Simulation summary

Calculations on F-43m TaRuSb(110) on Pnma YF3(010) with r2SCAN+rVV10 yield a work of interfacial separation of 0.98 J/m², a shortest film–substrate distance of 2.07 Å and an interfacial dipole of 0.36 eV.
Calculations on P4/ncc Sr3SiO5(110) on R-3 CaSnO3(0001) with r2SCAN+rVV10 yield a work of interfacial separation of 1.44 J/m², a shortest film–substrate distance of 2.14 Å and an interfacial dipole of 0.89 eV.
With DFT (r2SCAN), we obtain for PtTe/GaP(001) an energy per unit interface area of 0.82 J/m².
Calculations on Tl/CdS(0001) with r2SCAN with HSE06 band edges (remark: this method failed a lab check: a barrier's change between two contacts on one III–V crystal; this method failed a lab check: a barrier's change between two nitrides or other such compounds on Si or Ge) yield a Schottky barrier Φ<sub>n</sub> of -0.49 eV and a Schottky barrier Φ<sub>p</sub> of 2.65 eV.
Calculations on MAX-phase Ti<sub>2</sub>AlN(0001) on a C-type Dy<sub>2</sub>O<sub>3</sub>(110) substrate with r2SCAN+rVV10 (remark: this method failed a lab check: work of separation) yield a work of interfacial separation of 1.87 J/m².
Calculations on Sr on ZnSe(110) with r2SCAN with HSE06 band edges (remark: this method failed a lab check: a barrier's change between two contacts on one III–V crystal; this method failed a lab check: a barrier's change between two nitrides or other such compounds on Si or Ge) yield a Schottky barrier Φ<sub>n</sub> of 0.67 eV and a Schottky barrier Φ<sub>p</sub> of 1.62 eV.
With r2SCAN with HSE06 band edges, we obtain for BaSi on Si(001), with segregated Cl (remark: this method failed its lab check) a Schottky barrier Φ<sub>n</sub> of 0.54 eV and a Schottky barrier Φ<sub>p</sub> of 0.58 eV.
Calculations on Ni2B on diamond(111) with r2SCAN with HSE06 band edges (remark: this method failed its lab check) yield a Schottky barrier Φ<sub>n</sub> of 4.56 eV and a Schottky barrier Φ<sub>p</sub> of 0.74 eV.
With DFT (r2SCAN), we obtain for TiB on InP(001) an energy per unit interface area of 0.67 J/m².
With r2SCAN+rVV10, we obtain for orthorhombic Ni<sub>2</sub>Ge(101) on a fcc Pt(110) substrate a work of interfacial separation of 4.01 J/m², a shortest film–substrate distance of 2.44 Å and a work function of Ni<sub>2</sub>Ge minus that of Pt of -0.48 eV.
With DFT (r2SCAN), we obtain for Mo2S3 on GaN(0001) an energy per unit interface area of 1.61 J/m².
With r2SCAN+rVV10 with HSE06 band edges, we obtain for TiAl(101) on top of Si<sub>3</sub>N<sub>4</sub>(0001) (α-silicon nitride type) a Schottky barrier Φ<sub>n</sub> of 3.42 eV.
With DFT (r2SCAN), we obtain for Mo-for-Ti substitution at the C49-TiSi<sub>2</sub>(010)//Si(001) interface (1.69×10¹⁴ atoms/cm²) (remark: an idealized interface; this method failed its lab check) a barrier height for electrons (Φ<sub>B</sub>,n) of 0.39 eV and a hole barrier height of 0.39 eV.
With r2SCAN+rVV10, we obtain for Cmcm YGe(001) on Fm-3m TiC(100) a work of interfacial separation of 1.90 J/m², a shortest film–substrate distance of 1.94 Å and a work function of YGe minus that of TiC of -1.35 eV.
Calculations on wurtzite-derived Zn<sub>2</sub>PN<sub>3</sub>(100) on a SiO<sub>2</sub>(101) [P4<sub>1</sub>2<sub>1</sub>2] substrate with r2SCAN+rVV10 yield a shortest film–substrate distance of 1.83 Å.
Calculations on Al in place of Si at the interface of TiSi(001) on Si(111) (1.95×10¹⁴ per cm²) with DFT (r2SCAN) (remark: a nearly equal site gives another shift; an idealized interface; this method failed its lab check) yield a change in n-type Schottky barrier height (doped − undoped) of 0.39 eV.